{"formula": "Ca7Ag24AuF48", "sg": "Cmm2", "xc": "r2SCAN meta-GGA", "formation energy per atom [eV/atom]": -2.0}
{"formula": "Y7V8O24", "sg": "Cm", "xc": "r2SCAN meta-GGA", "formation energy per atom [eV/atom]": -3.2}
{"formula": "HgZn3Si4As8", "sg": "P222_1", "xc": "r2SCAN meta-GGA", "formation energy per atom [eV/atom]": -0.2}
{"formula": "Rb3BaIO6", "sg": "R-3c", "xc": "r2SCAN meta-GGA", "formation energy per atom [eV/atom]": -1.5}
{"formula": "Mn2Sc2O7", "sg": "Fd-3m", "xc": "r2SCAN meta-GGA", "formation energy per atom [eV/atom]": -2.9}
{"formula": "Bi2AuTe5", "sg": "R-3m", "xc": "r²SCAN+D4", "formation energy per atom [eV/atom]": -0.1}
{"formula": "UV2O7(SeO3)", "sg": "P-1", "xc": "r²SCAN+rVV10", "formation energy per atom [eV/atom]": -2.3}
{"formula": "ZrMnZn4", "sg": "F-43m", "xc": "r2SCAN meta-GGA", "formation energy per atom [eV/atom]": -0.2}
{"formula": "Pr2Co2Al", "sg": "C2/c", "xc": "r2SCAN meta-GGA", "formation energy per atom [eV/atom]": -0.1}
{"formula": "RbLa3Hf4Sb2Te2O24", "sg": "P-3", "xc": "r2SCAN meta-GGA", "formation energy per atom [eV/atom]": -2.7}
{"formula": "SrNb7Mo2NS17", "sg": "Cm", "xc": "r2SCAN meta-GGA", "formation energy per atom [eV/atom]": -1.2}
{"formula": "Pt2Si3", "sg": "R3m", "xc": "r2SCAN meta-GGA", "formation energy per atom [eV/atom]": -0.3}
{"formula": "CuGaO2", "sg": "Pna2_1", "xc": "r²SCAN+rVV10", "formation energy per atom [eV/atom]": -1.4}
{"formula": "BaCu2SnS4", "sg": "Ama2", "xc": "HSE06 hybrid DFT", "formation energy per atom [eV/atom]": -1.0}
{"formula": "Mg24Pt15Zn10", "sg": "R3m", "xc": "r2SCAN meta-GGA", "formation energy per atom [eV/atom]": -0.6}
{"formula": "MgBe2F6", "sg": "P4_32_12", "xc": "HSE06 hybrid DFT", "formation energy per atom [eV/atom]": -3.5}
{"formula": "Ni5Rh2Ga", "sg": "P4/mmm", "xc": "r2SCAN meta-GGA", "formation energy per atom [eV/atom]": -0.1}
{"formula": "Sc2AuB3", "sg": "P-3m1", "xc": "r2SCAN meta-GGA", "formation energy per atom [eV/atom]": -0.8}
{"formula": "PdGe2", "sg": "Fm-3m", "xc": "r2SCAN meta-GGA", "formation energy per atom [eV/atom]": -0.1}
{"formula": "Mg3TaPt12", "sg": "P4/mmm", "xc": "r2SCAN meta-GGA", "formation energy per atom [eV/atom]": -0.7}
{"formula": "CrMnFe14Co6Al2", "sg": "Pmm2", "xc": "r2SCAN meta-GGA", "formation energy per atom [eV/atom]": -0.1}
{"formula": "HgCdSi2As4", "sg": "Pc", "xc": "r2SCAN meta-GGA", "formation energy per atom [eV/atom]": -0.1}
{"formula": "Ga3SbAs2", "sg": "Imm2", "xc": "r²SCAN+rVV10", "formation energy per atom [eV/atom]": -0.3}
{"formula": "Ga2TaSbO8", "sg": "Imm2", "xc": "r2SCAN meta-GGA", "formation energy per atom [eV/atom]": -2.2}